PbMgTeO$_6$ (P-31c); r²SCAN; average QTAIM atomic volume of Pb 14.0 Å3; average QTAIM atomic volume of Mg 4.4 Å3; average QTAIM atomic volume of Te 8.4 Å3; average QTAIM atomic volume of O 13.2 Å3
BaMg$_9$Al$_2$ (I4$_1$/amd); r²SCAN; average QTAIM atomic volume of Ba 31.8 Å3; average QTAIM atomic volume of Mg 15.2 Å3; average QTAIM atomic volume of Al 60.0 Å3
K4Ce3PaS8 (R-3m); r2SCAN+rVV10; average QTAIM atomic volume of K 21.0 Å3; average QTAIM atomic volume of Ce 21.0 Å3; average QTAIM atomic volume of Pa 21.3 Å3; average QTAIM atomic volume of S 33.9 Å3
NdSI (R-3m); r2SCAN+rVV10; average QTAIM atomic volume of Nd 19.9 Å3; average QTAIM atomic volume of S 29.6 Å3; average QTAIM atomic volume of I 51.1 Å3
TaCo3B2 (Imma); r²SCAN; average QTAIM atomic volume of Ta 12.9 Å3; average QTAIM atomic volume of Co 10.0 Å3; average QTAIM atomic volume of B 7.4 Å3
BaGeS2 (P21/c); r2SCAN+rVV10; average QTAIM atomic volume of Ba 26.5 Å3; average QTAIM atomic volume of Ge 21.9 Å3; average QTAIM atomic volume of S 29.4 Å3
Ba$_3$SbP (Cmmm); r2SCAN+rVV10; average QTAIM atomic volume of Ba 33.0 Å3; average QTAIM atomic volume of Sb 61.4 Å3; average QTAIM atomic volume of P 46.4 Å3
Rb$_4$Hg$_3$Cl$_{10}$ (I4/mmm); r2SCAN+rVV10; average QTAIM atomic volume of Rb 29.7 Å3; average QTAIM atomic volume of Hg 18.8 Å3; average QTAIM atomic volume of Cl 32.2 Å3
RhPd$_2$AuIn$_4$ (R-3m); r²SCAN; average QTAIM atomic volume of Rh 18.8 Å3; average QTAIM atomic volume of Pd 18.4 Å3; average QTAIM atomic volume of Au 21.8 Å3; average QTAIM atomic volume of In 16.1 Å3
Ra$_3$ThS$_7$ (Imm2); r2SCAN+rVV10; average QTAIM atomic volume of Ra 30.4 Å3; average QTAIM atomic volume of Th 20.2 Å3; average QTAIM atomic volume of S 30.4 Å3
FrRbBr$_2$ (R-3m); r2SCAN+rVV10; average QTAIM atomic volume of Fr 45.8 Å3; average QTAIM atomic volume of Rb 30.1 Å3; average QTAIM atomic volume of Br 48.6 Å3
Ti4Nb2In2C (I4/mmm); r²SCAN; average QTAIM atomic volume of Ti 11.8 Å3; average QTAIM atomic volume of Nb 19.5 Å3; average QTAIM atomic volume of In 25.1 Å3; average QTAIM atomic volume of C 13.2 Å3
KBS2O8 (P4/ncc); r²SCAN; average QTAIM atomic volume of K 19.1 Å3; average QTAIM atomic volume of B 1.1 Å3; average QTAIM atomic volume of S 3.6 Å3; average QTAIM atomic volume of O 15.4 Å3
CaSO4·2H2O (C2/c); r2SCAN+rVV10; average QTAIM atomic volume of Ca 11.4 Å3; average QTAIM atomic volume of H 1.8 Å3; average QTAIM atomic volume of S 3.4 Å3; average QTAIM atomic volume of O 16.2 Å3
Cs2TeO2F4 (C2/m); r²SCAN; average QTAIM atomic volume of Cs 34.0 Å3; average QTAIM atomic volume of Te 8.6 Å3; average QTAIM atomic volume of O 17.6 Å3; average QTAIM atomic volume of F 15.6 Å3
CsTlSiF$_6$ (P312); r²SCAN; average QTAIM atomic volume of Cs 39.3 Å3; average QTAIM atomic volume of Tl 32.5 Å3; average QTAIM atomic volume of Si 2.3 Å3; average QTAIM atomic volume of F 16.2 Å3
Zr$_2$Ni$_3$Ga$_5$ (Cmc2$_1$); r²SCAN; average QTAIM atomic volume of Zr 14.2 Å3; average QTAIM atomic volume of Ni 14.9 Å3; average QTAIM atomic volume of Ga 15.3 Å3
Sr$_2$Cu$_4$InSn$_3$ (P-4m2); r²SCAN; average QTAIM atomic volume of Sr 19.5 Å3; average QTAIM atomic volume of Cu 18.7 Å3; average QTAIM atomic volume of In 24.2 Å3; average QTAIM atomic volume of Sn 27.4 Å3
FePt$_2$Be (P4/mmm); r²SCAN; average QTAIM atomic volume of Fe 10.2 Å3; average QTAIM atomic volume of Pt 19.2 Å3; average QTAIM atomic volume of Be 1.9 Å3
C$_{12}$H$_{14}$N$_2$O$_5$ (P-1); r2SCAN+rVV10; average QTAIM atomic volume of C 8.7 Å3; average QTAIM atomic volume of H 4.8 Å3; average QTAIM atomic volume of O 17.4 Å3; average QTAIM atomic volume of N 10.8 Å3
MgHfRhIn (P4mm); r²SCAN; average QTAIM atomic volume of Mg 6.2 Å3; average QTAIM atomic volume of Hf 15.0 Å3; average QTAIM atomic volume of Rh 25.7 Å3; average QTAIM atomic volume of In 28.6 Å3
chromium jarosite (KCr$_3$(SO$_4$)$_2$(OH)$_6$); r2SCAN+U; average QTAIM atomic volume of K 17.4 Å3; average QTAIM atomic volume of Cr 7.7 Å3; average QTAIM atomic volume of H 2.0 Å3; average QTAIM atomic volume of S 3.5 Å3; average QTAIM atomic volume of O 14.4 Å3
ordered Ga$_{0.5}$Al$_{0.5}$N (I-42d); r²SCAN; average QTAIM atomic volume of Ga 9.2 Å3; average QTAIM atomic volume of Al 3.8 Å3; average QTAIM atomic volume of N 15.3 Å3
Rb$_4$InGe$_3$Br$_{12}$ (Im-3m); r2SCAN+rVV10; average QTAIM atomic volume of Rb 31.8 Å3; average QTAIM atomic volume of In 18.4 Å3; average QTAIM atomic volume of Ge 16.6 Å3; average QTAIM atomic volume of Br 38.8 Å3
YZrNi$_2$ (Amm2); r²SCAN; average QTAIM atomic volume of Y 15.3 Å3; average QTAIM atomic volume of Zr 16.5 Å3; average QTAIM atomic volume of Ni 20.3 Å3
Cs$_3$Cr$_2$I$_9$ (P6$_3$/mmc); r2SCAN+U+rVV10; average QTAIM atomic volume of Cs 39.3 Å3; average QTAIM atomic volume of Cr 11.7 Å3; average QTAIM atomic volume of I 46.7 Å3
Ti$_4$SnC$_2$Te (P-6m2); r²SCAN; average QTAIM atomic volume of Ti 9.8 Å3; average QTAIM atomic volume of Sn 27.3 Å3; average QTAIM atomic volume of C 14.4 Å3; average QTAIM atomic volume of Te 25.2 Å3
CuAu$_{14}$Zn (Amm2); r²SCAN; average QTAIM atomic volume of Cu 11.9 Å3; average QTAIM atomic volume of Au 17.8 Å3; average QTAIM atomic volume of Zn 11.6 Å3
La12Co5Ru (C2/m); r2SCAN+rVV10; average QTAIM atomic volume of La 32.0 Å3; average QTAIM atomic volume of Co 24.8 Å3; average QTAIM atomic volume of Ru 30.7 Å3
La$_3$Cu$_2$Zn$_3$ (Cmcm); r²SCAN; average QTAIM atomic volume of La 24.9 Å3; average QTAIM atomic volume of Cu 19.5 Å3; average QTAIM atomic volume of Zn 21.5 Å3
La14AlBi (P4/mmm); r²SCAN; average QTAIM atomic volume of La 33.8 Å3; average QTAIM atomic volume of Al 38.2 Å3; average QTAIM atomic volume of Bi 44.1 Å3
LiLuCuAl (F-43m); r²SCAN; average QTAIM atomic volume of Li 3.3 Å3; average QTAIM atomic volume of Lu 16.1 Å3; average QTAIM atomic volume of Cu 23.6 Å3; average QTAIM atomic volume of Al 21.3 Å3